Within r²SCAN with HSE06 band edges, a F atom occupying an O lattice site (F_O) in La₂Ta₃O₈S₂ (Pnnm) (8h site at (0.21, 0.72, 0.25)) (remark: further charges may be stable) is found to have a unpaired electrons (charge +1) of 0.00 and a unpaired electrons (charge 0) of 1.
A Zn vacancy (V_Zn) in Sr₂ZnPdO₅ (Cmc2₁) was studied in r²SCAN with HSE06 band edges, where its unpaired electrons (charge +2) equals 0.00, its unpaired electrons (charge +1) equals 1, its unpaired electrons (charge 0) equals 0.00, its unpaired electrons (charge -1) equals 1 and its unpaired electrons (charge -2) equals 0.00.
Within r²SCAN with HSE06 band edges, K on Bi's site in KBi2CuS4 (Cmc21) (site 4a at 0 0.38 0.83) (remark: further charges may be stable) is found to have a unpaired electrons (charge -1) of 1 and a unpaired electrons (charge -2) of 0.00.
Within r²SCAN with HSE06 band edges, Al on Mg's site in MgPdPt2O6 (Cmmm) (remark: further charges may be stable) is found to have a unpaired electrons (charge +1) of 0.00 and a unpaired electrons (charge 0) of 1.
Sn on In's site in In2MoO6 (P42/mnm) was studied in r²SCAN with HSE06 band edges (remark: further charges may be stable; Its formation energy is below zero at every Fermi level, so either the crystal takes up this defect in bulk, or a competing phase that would limit it isn't listed), where its unpaired electrons (charge +1) equals 0.00 and its unpaired electrons (charge 0) equals 1.
Within r²SCAN with HSE06 band edges, P on Ga's site in wurtzite GaP (P63mc) is found to have a unpaired electrons (charge +2) of 0.00, a unpaired electrons (charge +1) of 1, a unpaired electrons (charge 0) of 0.00 and a unpaired electrons (charge -1) of 1.
Within r²SCAN with HSE06 band edges, an O vacancy (V_O) in tetragonal SrMoO₄ (remark: further charges may be stable) is found to have a unpaired electrons (charge +2) of 0.00, a unpaired electrons (charge +1) of 1 and a unpaired electrons (charge 0) of 0.00.
C on O's site in SI2O6 (C2/c) (site 8f at 0.02 0.36 0.15) was studied in r²SCAN+rVV10 with HSE06 band edges (remark: further charges may be stable), where its unpaired electrons (charge 0) equals 0.00, its unpaired electrons (charge -1) equals 1 and its unpaired electrons (charge -2) equals 0.00.
Within r²SCAN with HSE06 band edges, a Li atom occupying a Sr lattice site (Li_Sr) in Sr₃B₆O₁₁F₂ (P2₁) (2a (0.02, 0, 0.24)) (remark: further charges may be stable) is found to have a unpaired electrons (charge 0) of 1 and a unpaired electrons (charge -1) of 0.00.
A S atom occupying an As lattice site (S_As) in MgAs₂ (I4₁22) was studied in r²SCAN with HSE06 band edges, where its unpaired electrons (charge +1) equals 0.00, its unpaired electrons (charge 0) equals 1 and its unpaired electrons (charge -1) equals 0.00.
Within r²SCAN with HSE06 band edges, Cd on Ag's site in orthorhombic Ag2SO4 (Fddd) (remark: further charges may be stable) is found to have a unpaired electrons (charge +1) of 0.00 and a unpaired electrons (charge 0) of 1.
A Ge atom occupying a Se lattice site (Ge_Se) in 2H-WSe₂ (P6₃/mmc) was studied in r²SCAN+rVV10 with HSE06 band edges, where its unpaired electrons (charge -1) equals 1 and its unpaired electrons (charge -2) equals 0.00.
A W atom occupying a Ta lattice site (W_Ta) in Sr₂TaN₃ (Cmc2₁) was studied in r²SCAN with HSE06 band edges (remark: further charges may be stable), where its unpaired electrons (charge +1) equals 0.00 and its unpaired electrons (charge 0) equals 1.
Within r²SCAN with HSE06 band edges, Ge on As's site in zinc-blende GaAs (F-43m) is found to have a unpaired electrons (charge 0) of 1 and a unpaired electrons (charge -1) of 0.00.
The Cu interstitial (Cuᵢ) in W₂O₃(PO₄)₂ (Pnma) was studied in r²SCAN with HSE06 band edges (remark: further charges may be stable), where its unpaired electrons (charge +2) equals 1, its unpaired electrons (charge +1) equals 0.00 and its unpaired electrons (charge 0) equals 1.
A Ga-on-Sr antisite defect (Ga_Sr) in SrGa₂Ge₂O₈ (P2₁/c) was studied in r²SCAN with HSE06 band edges, where its unpaired electrons (charge +1) equals 0.00, its unpaired electrons (charge 0) equals 1 and its unpaired electrons (charge -1) equals 0.00.
A C atom occupying an O lattice site (C_O) in RbTmO₂ (R-3m) was studied in r²SCAN with HSE06 band edges (remark: further charges may be stable), where its unpaired electrons (charge +4) equals 0.00, its unpaired electrons (charge 0) equals 2, its unpaired electrons (charge -1) equals 1 and its unpaired electrons (charge -2) equals 0.00.
A Br atom occupying a S lattice site (Br_S) in Nb₂PS₁₀ (P2₁2₁2) (4c site (0.19, 0.72, 0.07)) was studied in r²SCAN+rVV10 with HSE06 band edges, where its unpaired electrons (charge +1) equals 0.00, its unpaired electrons (charge 0) equals 1 and its unpaired electrons (charge -1) equals 0.00.
Within r²SCAN+rVV10 with HSE06 band edges, a Te vacancy (V_Te) in Sr₃TeS₂ (Immm) (remark: further charges may be stable) is found to have a unpaired electrons (charge +2) of 0.00, a unpaired electrons (charge +1) of 1 and a unpaired electrons (charge 0) of 0.00.
Within r²SCAN+rVV10 with HSE06 band edges, a Co atom occupying a Nb lattice site (Co_Nb) in Cu₆NbVTe₈ (P-42m) (remark: further charges may be stable) is found to have a unpaired electrons (charge +1) of 1, a unpaired electrons (charge 0) of 4, a unpaired electrons (charge -1) of 5 and a unpaired electrons (charge -2) of 4.
An Ag-on-In antisite defect (Ag_In) in AgInW₂O₈ (P2/c) was studied in r²SCAN with HSE06 band edges (remark: further charges may be stable), where its unpaired electrons (charge -1) equals 1 and its unpaired electrons (charge -2) equals 0.00.
Mg on Li's site in LiSi2N3 (Cmc21) was studied in r²SCAN with HSE06 band edges, where its unpaired electrons (charge +1) equals 0.00, its unpaired electrons (charge 0) equals 1 and its unpaired electrons (charge -1) equals 0.00.
A Cl atom occupying an O lattice site (Cl_O) in Ca₄NiO₆ (R-3c) was studied in r²SCAN with HSE06 band edges (remark: further charges may be stable), where its unpaired electrons (charge +1) equals 0.00 and its unpaired electrons (charge 0) equals 1.
The C interstitial (Cᵢ) in tetragonal HfO₂ was studied in r²SCAN with HSE06 band edges, where its unpaired electrons (charge +4) equals 0.00, its unpaired electrons (charge +2) equals 0.00, its unpaired electrons (charge +1) equals 1 and its unpaired electrons (charge 0) equals 0.00.
Sn on Ca's site in Ca2SnO4 (Imma) (site 4a at 0 0 0) was studied in r²SCAN with HSE06 band edges (remark: further charges may be stable), where its unpaired electrons (charge +2) equals 0.00 and its unpaired electrons (charge +1) equals 1.
O vacancy in PtO2 (P63mc) (site 2a at 0 0 0.11) was studied in r²SCAN+rVV10 with HSE06 band edges, where its unpaired electrons (charge 0) equals 0.00, its unpaired electrons (charge -1) equals 1 and its unpaired electrons (charge -2) equals 2.
Within r²SCAN+rVV10 with HSE06 band edges, a Mg atom occupying a Ga lattice site (Mg_Ga) in In₂GaF₅ (C2/c) (remark: further charges may be stable) is found to have a unpaired electrons (charge 0) of 1 and a unpaired electrons (charge -1) of 0.00.
Within r²SCAN with HSE06 band edges, a Mn atom occupying a Ti lattice site (Mn_Ti) in sillenite Bi₁₂TiO₂₀ is found to have a unpaired electrons (charge +3) of 0.00, a unpaired electrons (charge +2) of 1, a unpaired electrons (charge +1) of 2 and a unpaired electrons (charge -2) of 5.
Mg vacancy in MgCd2ZnO4 (Imma) was studied in r²SCAN with HSE06 band edges, where its unpaired electrons (charge -1) equals 1 and its unpaired electrons (charge -2) equals 0.00.
Interstitial Zn (Znᵢ) in ordered Mg₀.₇₅Zn₀.₂₅O (Pmmm) was studied in r²SCAN with HSE06 band edges (remark: further charges may be stable), where its unpaired electrons (charge +2) equals 0.00, its unpaired electrons (charge +1) equals 1 and its unpaired electrons (charge 0) equals 0.00.
Within r²SCAN with HSE06 band edges, Zn vacancy in Zn4P6N12S (I-43m) is found to have a unpaired electrons (charge -1) of 1 and a unpaired electrons (charge -2) of 0.00.
Within r²SCAN with HSE06 band edges, a S atom occupying a P lattice site (S_P) in RhSbP (P2₁/c) (remark: further charges may be stable) is found to have a unpaired electrons (charge +1) of 0.00 and a unpaired electrons (charge 0) of 1.